## amorphous InGaZnO4 of low density (5.24 g/cm³), Zn atom (bonded to 4 O; 2.10 Å from the defect) at an O vacancy (charge +2; the missing O was bonded to 1 In, 2 Ga and 1 Zn; nearest metals Ga at 1.9 Å, Ga at 2.0 Å, Zn at 2.1 Å, In at 2.5 Å and Zn at 3.7 Å)
HSE06 on r²SCAN geometries results
remark: such values missed their lab check; a learned potential made the glass; includes a lasting rearrangement of the glass; the sign means little, as η is near 1
quadrupole coupling C_Q of ⁶⁷Zn: -27.2 MHz

## bare TiN(100), reaction Ru(PhEt)(Et-chd) → Ru(PhEt)* + Et-chd* (Ru(PhEt)(Et-chd) = (1-ethyl-1,4-cyclohexadiene)(ethylbenzene)ruthenium) at a full inhibitor layer of bis(dimethylamino)dimethylsilane (bound by SiMe2(NMe2)2 → SiC4H12N* + C2H6N*; 1.1 per nm²), 1.78 nm² cell
rev-vdW-DF2//r²SCAN+rVV10 results
remark: not checked against measurements; a spectator ligand has slipped on or left its metal
reaction energy (from the separated reactants to the adsorbed products): -0.28 eV

## monoclinic zirconia, H_{i}-N_{O}, charge +2, on the O site with 3 Zr at 2.05 to 2.16 Å, atom: Zr with 6 O at 2.10 to 2.23 Å and 1 N at 2.30 Å, 2.3 Å from the defect
r²SCAN ΔSCF results
remark: such values missed their lab check, which had only other elements
core-level Zr 3d binding-energy shift (relative to the perfect crystal): 0.29 eV
initial-state part of the Zr 3d shift (relative to the perfect crystal): 0.32 eV
final-state (screening) part of the Zr 3d shift (relative to the perfect crystal): -0.03 eV

## amorphous In-Zn mixed oxide with a molar In-to-Zn ratio of 1:3, O atom (bonded to 2 In and 2 Zn; 3.20 Å from the defect) at an O vacancy (charge 0; the missing O was bonded to 2 In and 2 Zn; nearest metals Zn at 1.5 Å, In at 1.9 Å, In at 2.4 Å, Zn at 2.6 Å and Zn at 3.0 Å)
HSE06 on r²SCAN geometries results
remark: such values missed their lab check; a learned potential made the glass; it may ionize in a larger cell; includes a lasting rearrangement of the glass; the sign means little, as η is near 1
quadrupole coupling C_Q of ¹⁷O: -3.19 MHz

## silicon, Ru_{i}, charge +1, spin 1/2, about D2d symmetry, nucleus: Si with 4 Si at 2.36 Å, 6.11 Å from the atom with the most spin, mean of 8 alike
DD-PBE0 on HSE06 geometries results
remark: the isotropic part lacks core polarization
isotropic ²⁹Si hyperfine coupling a: -1.44 MHz
axial ²⁹Si hyperfine coupling b (A∥ = a + 2b): -0.74 MHz

## clean AlN(11-20) surface, reaction Ga (adatom) + Al (top layer) → Ga (top layer) + Al (adatom) (an adatom's exchange into the top layer), 1.07 nm² simulation cell
rev-vdW-DF2//r²SCAN+rVV10 results
remark: not checked against measurements
reaction energy: 1.81 eV

## methylated a-SiO2 slab modeling SiOCH, bearing 2.8 Si-CH3 groups and 1.4 OH groups per nm², reaction O-[C6H15Si]* + Ru(EtCp)2 → O-Ru(EtCp)* + [C6H15Si]EtCp (Ru(EtCp)2 = bis(ethylcyclopentadienyl)ruthenium) at a full inhibitor layer of butyl(dimethylamino)dimethylsilane (bound by SiMe2(nBu)(NMe2) + H* → SiC6H15* + C2H7N; 0.7 per nm²), 1.45 nm² slab cell, gas phase at 10 Pa
transition-state theory on HSE06-D3(BJ)//r²SCAN+rVV10 results
remark: not checked against measurements; a higher saddle may lie on the way; from a constrained structure, not a true saddle; one patch of a glass that a learned potential made; the slab may have a lower form; with estimated vibrations
log10 of the net rate per site in s⁻¹, ignoring competing reactions (150 °C): -40.4
log10 of the net rate per site in s⁻¹, ignoring competing reactions (250 °C): -32.5
log10 of the net rate per site in s⁻¹, ignoring competing reactions (350 °C): -27.4

## the reaction Rh(acac)(cod)* → Rh(CH3C(O)CHC(CH2)O)(cod)* + H* on Rh(111) precovered with 1.3 acac per nm², 1.57 nm² cell, acac: acetylacetonate, cod: 1,5-cyclooctadiene
harmonic transition-state theory on r²SCAN+rVV10//rev-vdW-DF2 results
remark: the same calculation in rev-vdW-DF2 missed its lab check on clean surfaces' barriers; any barrier to entering the layer is left out; the slab's lower magnetic state isn't used; may be too fast, as any rise to the separated fragments isn't counted
log10 of the reaction probability per collision from the gas (300 °C, if the layer doesn't block it): 0.0

## an isolated pair of neutral Sc and Cr atoms, lowest electronic state found, spin-unrestricted
scalar-relativistic MP2 results
remark: less sure, as one determinant describes the pair poorly; unlike r2SCAN's
net number of unpaired spins (1.5 Å apart): 1
net number of unpaired spins (1.6 Å apart): 1

## rutile SnO2 (P42/mnm), interstitial O, charge +1, C1 but nearly C2 symmetry
PBEsol at r²SCAN's lattice results
bond length O-O (at the defect): 1.348 Å

## lone Li atom on a substrate-free pristine 1H-NbS2 single layer
rev-vdW-DF2 results
remark: the same calculation in r2SCAN+rVV10 missed its lab check
binding energy (at its deepest site, against the free atom, positive if bound): 3.76 eV
energy relative to the free atom (at the transition state for passing through): 0.46 eV
energy relative to bulk Li (at its deepest site): -2.20 eV
energy relative to bulk Li (at the transition state for passing through): 2.02 eV

## uncovered Ru(0001) compared with a SiOCH surrogate, methylated amorphous SiO2 carrying 2.8 Si-bound CH3 and 1.4 OH per nm², initial uptake of tricarbonyl(2,3-dimethylbutadiene)ruthenium after the inhibitor 3-hexyne (100 Pa; a layer with a one-molecule gap in each cell wherever it stays), precursor gas at 10 Pa
transition-state theory on r²SCAN+rVV10 (no better than guessing on published processes) results
remark: this method missed its lab check on sticking probabilities; first steps on ideal surfaces, not a film's selectivity; one patch of a glass that a learned potential made; the limits are for a further step that takes 1 s or no time; the slab may have a lower form; this approach missed its lab check on selectivity; uptake on Ru(0001) is rough; uptake on SiOCH may be too low
lower limit of log10 of the uptake rate on Ru(0001) over that on SiOCH (250 °C): -2.1
lower limit of log10 of the uptake rate on Ru(0001) over that on SiOCH (350 °C): -1.8
upper limit of log10 of the uptake rate on Ru(0001) over that on SiOCH (250 °C): -0.4
upper limit of log10 of the uptake rate on Ru(0001) over that on SiOCH (350 °C): 0.9

## freestanding HfO2 membrane with (-101) faces and 8 cation layers, derived from the monoclinic P21/c polymorph, 1×2 surface cell, no adsorbates
r²SCAN+rVV10 results
remark: not checked against measurements
effective coordination number in cation layer 1 (counted from the surface, mean of both faces): 5.0
effective coordination number in cation layer 2 (counted from the surface, mean of both faces): 6.8
effective coordination number in cation layer 3 (counted from the surface, mean of both faces): 6.7
effective coordination number in cation layer 4 (counted from the surface, mean of both faces): 6.8

## reaction AlH(N(CH3)2)* → Al(N(CH3)2)* + H* on Al-terminated Al3Ta(110)
harmonic transition-state theory on r²SCAN+rVV10//rev-vdW-DF2 results
remark: the same calculation in rev-vdW-DF2 missed its lab check on barriers
log10 of the forward rate constant in s⁻¹ (200 °C): 3.6
log10 of the forward rate constant in s⁻¹ (300 °C): 5.2
log10 of the forward rate constant in s⁻¹ (400 °C): 6.4

## a-Si3N4 (4.3 NH2/nm², 4.3 NH/nm²) after the reaction N-H* + WF6 → N-WF5* + HF, reaction WF5* + H2 → WHF4* + HF, 1.16 nm² slab cell, gas phase at 10 Pa
transition-state theory on r²SCAN+rVV10 results
remark: not checked against measurements; its edge-sharing tetrahedra may be unusually reactive; one patch of a glass that a learned potential made; the precursor's own reaction is doubtful; the products lie above the transition state; the slab has a lower form
Arrhenius activation energy of the reaction from the adsorbed state (250 °C): 0.88 eV
log10 of the prefactor of the reaction from the adsorbed state in s⁻¹ (250 °C): 9.9
log10 of the rate constant of the reaction from the adsorbed state in s⁻¹ (250 °C): 1.4
log10 of the reaction probability per collision (250 °C): -15.6

## copper (Fm-3m), open ledge with line direction [11-2] on the (111)-oriented surface, unreconstructed, monatomic height
RPBE on rescaled PBEsol geometries results
remark: the same calculation in r2SCAN+rVV10 missed its lab check
ratio of step energies (this one's per length to that of the B step (close-packed, with a triangular microfacet)): 1.22
step formation energy per length (extrapolated to an isolated step from terraces 5.0 to 12.6 Å wide): 100.7 meV/Å

## ScF3(100) at its fivefold site, ligand transfer F* + BCl3 → Cl* + BFCl2, which hands Cl to a top Sc atom (originally bonded to 5 F), 1.62 nm² cell
r²SCAN+rVV10 results
Cl-Sc distance at the transition state (a bond that the reaction forms): 2.81 Å
B-F distance at the transition state (a bond that the reaction forms): 1.36 Å
B-Cl distance at the transition state (a bond that the reaction breaks): 2.33 Å
lower bound on the transition state's imaginary frequency: 137 cm-1

## gaseous CoCp(PH3), name: (cyclopentadienyl)(phosphine)cobalt
ωB97M-V//ωB97X-D3(BJ) results
ground-state spin multiplicity: 3

## Cl adatom layer on the (0001) face of ruthenium, periodic surface cell of 1.02 square nanometres
rev-vdW-DF2 results
mean formation energy per adsorbate (8.8 per nm², against Cl2(g)): -2.20 eV
mean formation energy per adsorbate (10.8 per nm², against Cl2(g)): -1.94 eV
mean formation energy per adsorbate (11.8 per nm², against Cl2(g)): -1.86 eV

## Si0.5Ge0.5(100)-2×1 capped with one H per dimer atom, etch step (*Ge)2(*SiH)GeH + HCl(g) → (*Ge)2GeHCl + *SiH2 (HCl breaking the Ge-Si dimer bond), in-plane supercell area: 1.22 nm2
transition-state theory on ωB97M-V//r²SCAN+rVV10 results
remark: r2SCAN+rVV10 missed its lab check on barriers; one random arrangement of the alloy
log10 of the rate of crossing the barrier in s⁻¹ (from the gas at 1 Torr, per free site, 25 °C): -19.7
log10 of the rate of crossing the barrier in s⁻¹ (from the gas at 1 Torr, per free site, 250 °C): -9.9
log10 of the rate of crossing the barrier in s⁻¹ (from the gas at 1 Torr, per free site, 600 °C): -4.5
log10 of the rate constant of crossing the barrier in s⁻¹ (from the adsorbed state, 25 °C): -14.0
log10 of the rate constant of crossing the barrier in s⁻¹ (from the adsorbed state, 250 °C): -3.3

## elementary step *IrCl3 + *SiH3 → *IrCl2 + *SiH3Cl on the Ir(111) surface
rev-vdW-DF2 results
remark: this method puts whole depositions too far uphill; a bond is so stretched that an adsorbate may be little more than its pieces
reaction energy (each species adsorbed separately): 0.59 eV

## near-interface oxygen vacancy in a-Al2O3/a-SiO2, within a-SiO2, 3.1 Å beyond interface 1, first shell of 2 Si
HSE results
remark: one site in one model; a metastable level; includes a wider rearrangement of the stack; this method missed its lab check; includes rebonding
vertical level above valence band of amorphous Al2O3 (charge +1 to +2): 0.33 eV
relaxation energy after the vertical transition (charge +1 to +2): 2.35 eV
mass-weighted displacement ΔQ between the charge states (+2/+1): 8.0 amu^½ Å

## one iridium atom on an unsupported 1H-phase WSe2 monolayer with one selenium vacancy on the upper side, adatom binding site reached from the lower side
r²SCAN+rVV10 results
remark: this method missed its lab check
height above the sheet's mid-plane: -2.69 Å

## sulfur at the Σ13 (510)[001] symmetric tilt boundary of body-centered cubic Mo, 0.76 nm² per solute atom
RPBE results
remark: only its sign in r2SCAN was checked against measurements
Rice-Wang change in the work of separation per solute atom (negative if embrittling) (solute at its most stable site on either fracture surface): -2.07 eV